Simulation summary

- CCHCHCCHCO/Rh(211) adsorption system: rev-vdW-DF2 shortest bond from adsorbate C to surface Rh 1.99 Å, shortest bond from adsorbate O to surface Rh 2.14 Å, longest C-C bond length within the adsorbate 1.46 Å, C-O bond length within the adsorbate 1.28 Å